rhombohedral InTlPd$_3$Se$_2$ (space group R$\bar{3}$m) by PBEsol with the coupling to phonons -> Sommerfeld coefficient 8.88 mJ/(mol K²)
rhombohedral ZnCu$_3$RhSc (space group R3m) by PBEsol with the coupling to phonons -> Sommerfeld coefficient 17.18 mJ/(mol K²)
rhombohedral PbIn (space group R$\bar{3}$m) by PBEsol with the coupling to phonons -> Sommerfeld coefficient 4.66 mJ/(mol K²)
L12 Al$_3$Hf by PBEsol with the coupling to phonons -> Sommerfeld coefficient 5.29 mJ/(mol K²)
orthorhombic Ag$_2$Sr (space group Imma) by PBEsol with the coupling to phonons -> Sommerfeld coefficient 2.93 mJ/(mol K²)
tetragonal HfSiS (space group P4/nmm) by PBEsol with the coupling to phonons -> Sommerfeld coefficient 1.26 mJ/(mol K²)
cubic SnTc$_2$Zr (space group Fm$\bar{3}$m) by PBEsol with the coupling to phonons -> Sommerfeld coefficient 20.05 mJ/(mol K²)
hexagonal CuBa (space group P6$_3$/mmc) by PBEsol with the coupling to phonons -> Sommerfeld coefficient 2.81 mJ/(mol K²)
orthorhombic TlAuRa$_2$ (space group Amm2) by PBEsol with the coupling to phonons -> Sommerfeld coefficient 7.89 mJ/(mol K²)
SrRhH3 (space group Pm-3m) by PBEsol with the coupling to phonons -> Sommerfeld coefficient 2.54 mJ/(mol K²)
hexagonal LaCl (space group P6$_3$/mmc) by PBEsol with the coupling to phonons -> Sommerfeld coefficient 2.91 mJ/(mol K²)
Nb2ReRu (space group Fm-3m) by PBEsol with the coupling to phonons -> Sommerfeld coefficient 14.51 mJ/(mol K²)